In5NaS8 (space group F-43m) by r2SCAN shifted to the HSE06 gap => refractive index n (λ → ∞) 2.48, electronic part of the relative permittivity (εel) 6.15, refractive index at 589 nm 2.76, absorption threshold for vertical transitions at α = 1 μm⁻¹ 2.09 eV, calculated absorption edge offset above Eg 0.73 eV, absorption threshold for vertical transitions at α = 10 μm⁻¹ 2.99 eV
PtNi2Si2 (space group P4/mbm) by r2SCAN => CIELAB lightness L* 75, CIELAB a* -1, b* (CIELAB color) 2, C* (CIELAB color) 3
Ag4Hf (space group I4/m) by r2SCAN => modulus of elasticity in shear 39.9 GPa, E 108 GPa, Poisson's ratio 0.35, mass per unit volume 11.4 g cm⁻³, hydrostatic bulk modulus 121 GPa, universal anisotropic index 3.2
scandium trichloride (ScCl3) (space group R-3) by r2SCAN+rVV10 shifted to the HSE06 gap => absorption threshold for vertical transitions at α = 1 μm⁻¹ 5.37 eV, calculated absorption edge offset above Eg 0.20 eV, absorption threshold for vertical transitions at α = 10 μm⁻¹ 5.43 eV, coefficient of direct absorption for 589 nm light 0.00 per μm, ideal PCE at 0.5 μm absorber thickness (direct transitions only) 0.0 %